Calculated properties

Compound & System & Functional & Remark & Result \\
\hline
β-Si3N4(0001) with 6.0 NH2 and 6.0 NH per nm² & etch step (*N)2(*NH)Si(NH2) + HF(g) + H2O(g) → (*N)(*NH)SiF(NH2) + *NH + H2O(g) (HF breaking the Si-N back bond (to *N), with H2O as the proton's relay), 1.50 nm² cell & rev-vdW-DF2//r2SCAN+rVV10 & not checked against measurements & co-adsorption energy of both molecules before reaction (negative if bound) -1.36 eV; reaction energy (from the separated reactants to the separated products) 0.77 eV; reaction energy (from the separated reactants to the separated products, at the best site found) -0.27 eV; reaction energy (from the separated reactants to the adsorbed products, before desorption) 0.24 eV \\
zinc-blende ZnS(110), with one H2S for each top Zn, a third of them split into SH and H & etch step *Zn + *SH + HF(g) + NH3(g) → *Zn-F + H2S(g) + NH3(g) (HF turning SH into H2S, with NH3 as the proton's relay), 1.22 nm² cell & r2SCAN+rVV10 & not checked against measurements & co-adsorption energy of both molecules before reaction (negative if bound) -1.38 eV; reaction energy (from the separated reactants to the separated products) 0.05 eV \\
OH-functionalized silicon (111) with a single Si-OH bond at each outermost atom & etch step (*Si)3Si(OH) + HF(g) + HF(g) → (*Si)2SiF(OH) + *SiH + HF(g) (HF breaking the Si-Si back bond, with a second HF as the proton's relay), cell area 1.15 nm² & r2SCAN+rVV10 & not checked against measurements & co-adsorption energy of both molecules before reaction (negative if bound) -1.69 eV; reaction energy (from the separated reactants to the separated products) -0.66 eV; reaction energy (from the separated reactants to the separated products, at the best site found) -0.85 eV; reaction energy (from the separated reactants to the adsorbed products, before desorption) -1.15 eV \\
α-SiO$_{2}$ (quartz) (10$\bar{1}$0) with 7.6 vicinal Si–OH per nm² & etch step (*O)SiF3 + HF(g) + HF(g) → *OH + HF(g) + SiF4(g) (HF breaking the last Si-O back bond, with a second HF as the proton's relay; once the site has reacted with 2 HF), cell area 1.31 nm² & RPBE//r2SCAN+rVV10 & not checked against measurements & co-adsorption energy of both molecules before reaction (negative if bound) -0.65 eV; reaction energy (from the separated reactants to the separated products) -0.69 eV; reaction energy (from the separated reactants to the adsorbed products, before desorption) -0.34 eV; desorption energy of both gaseous products -0.35 eV \\
Si0.5Ge0.5(100)-(2×1), with one H on each dimer atom & etch step (*Ge)(*Si)(*SiH)GeF + HF(g) + H2O(g) → (*Si)(*SiH)GeF2 + *GeH + H2O(g) (HF breaking the Ge-Ge back bond, with H2O as the proton's relay), at the Ge that starts bonded to F at 1.77, Si at 2.40, Si at 2.47 and Ge at 2.44 Å, whose 2.44 Å bond breaks, 1.22 nm² cell & rev-vdW-DF2//r2SCAN+rVV10 & not checked against measurements; one random arrangement of the alloy & co-adsorption energy of both molecules before reaction (negative if bound) -1.00 eV; reaction energy (from the separated reactants to the separated products) 0.19 eV; reaction energy (from the separated reactants to the adsorbed products, before desorption) -0.16 eV; desorption energy of the gaseous product 0.35 eV \\
rutile GeO$_{2}$(110) fluorinated to 5.6 terminal F and 5.6 bridging F per nm² & etch step *GeF2 + *O + HF(g) + H2O(g) → *GeF2-F + *O-H + H2O(g) (HF splitting its H-F bond over GeF2 and O, with H2O as the proton's relay), Ge site with starting neighbours O 1.84, O 1.84, O 1.86, O 1.86, F 1.92, F 1.92 Å, cell area 1.07 nm² & RPBE//r2SCAN+rVV10 & not checked against measurements; sensitive to the slab's thickness & co-adsorption energy of both molecules before reaction (negative if bound) -0.35 eV \\